{"compound": "padmaite (BiPdSe)", "method": "AM05", "DOS near E_F (about ±0.4 eV) [states/eV per atom]": 0.420}
{"compound": "EuGe2-type barium disilicide", "method": "PBEsol", "DOS near E_F (about ±0.4 eV) [states/eV per atom]": 0.341, "polycrystalline shear modulus in the Voigt-Reuss-Hill approximation [GPa]": 40.81, "polycrystalline Young's modulus (Hill) [GPa]": 98.38, "elastic modulus C11 [GPa]": 123.3, "elastic modulus C12 [GPa]": 34.79, "elastic modulus C13 [GPa]": 30.52}
{"compound": "orthorhombic GaAlTiLi", "space_group": "Pmm2", "method": "HISS", "DOS near E_F (about ±0.4 eV) [states/eV per atom]": 0.239}
{"compound": "Ru4Rh3Co5", "space_group": "P3m1", "system": "Pt substituting for Co (site 5 of 5), 20% Pt", "method": "r2SCAN", "DOS near E_F (about ±0.4 eV) [states/eV per atom]": 1.017, "spin polarisation near the Fermi level [%]": -4.41, "total spin magnetic moment of the cell [μ_B]": 8.228, "maximum atom-resolved spin moment [μ_B]": 2.015}
{"compound": "tetragonal Al₃ZrHf₁₂", "space_group": "P4/mmm", "system": "neutral Hf vacancy (site 4 of 5), 32-atom cell", "method": "SCAN+rVV10", "DOS near E_F (about ±0.4 eV) [states/eV per atom]": 0.975}
{"compound": "Ta2Sn3Se10", "space_group": "P-1", "system": "In substituting for Sn (site 1 of 2), 1 in 6", "method": "HSE12", "DOS near E_F (about ±0.4 eV) [states/eV per atom]": 0.175}
{"compound": "orthorhombic Ta₃Sc₃CdMg₂", "space_group": "Fmm2", "method": "LDA", "remark": "doubtful: the average over energy may be far from the value at the Fermi level itself, and can even change the other way", "DOS near E_F (about ±0.4 eV) [states/eV per atom]": 0.701}
{"compound": "orthorhombic Co₂Sc₇Se₂", "space_group": "Imm2", "method": "HSE06", "DOS near E_F (about ±0.4 eV) [states/eV per atom]": 0.481}
{"compound": "orthorhombic Ag₄Ba₂SbAs₃", "space_group": "C222", "method": "HSE06", "DOS near E_F (about ±0.4 eV) [states/eV per atom]": 0.242}
{"compound": "Ta8Ga", "space_group": "Immm", "method": "PBEsol", "DOS near E_F (about ±0.4 eV) [states/eV per atom]": 0.924}
{"compound": "trigonal Bi₂Zr₆As", "space_group": "P31m", "system": "substitutional Hf impurity at the Zr site (11-fold site), 1 in 18", "method": "TM", "DOS near E_F (about ±0.4 eV) [states/eV per atom]": 0.838}
{"compound": "C15 ZrMo2", "space_group": "Fd-3m", "method": "PBEsol", "DOS near E_F (about ±0.4 eV) [states/eV per atom]": 0.627}
{"compound": "alpha′-InAg₃", "method": "HSE06", "DOS near E_F (about ±0.4 eV) [states/eV per atom]": 0.263}
{"compound": "tetragonal NbHfPb₂O₆", "space_group": "I4mm", "system": "neutral O vacancy (site 2 of 3), 30-atom cell", "method": "MVS", "DOS near E_F (about ±0.4 eV) [states/eV per atom]": 0.339}
{"compound": "Ti2ZnAl", "space_group": "P4/mmm", "system": "neutral C interstitial, 32-atom cell", "method": "r2SCAN", "remark": "doubtful: the average over energy may be far from the value at the Fermi level itself, and can even change the other way", "DOS near E_F (about ±0.4 eV) [states/eV per atom]": 0.802}
{"compound": "cubic RhRuMgSi", "space_group": "F4̄3m", "method": "rev-vdW-DF2", "DOS near E_F (about ±0.4 eV) [states/eV per atom]": 0.376}